First-principles data

Formula & Space group & Case & Method & Net spin on all the C atoms [electrons] & Net spin on all the Si atoms [electrons] & Net spin on all the Ti atoms [electrons] \\
\hline
4H-SiC & P63mc & Ti on Si's site next to a vacancy of Si, 4H polytype, charge -3, spin 1/2, on the hexagonal site of Si and the quasi-cubic site of Si, about C1 symmetry & DD-PBE0 on HSE06 geometries & 0.94 & 0.05 & 0.01 \\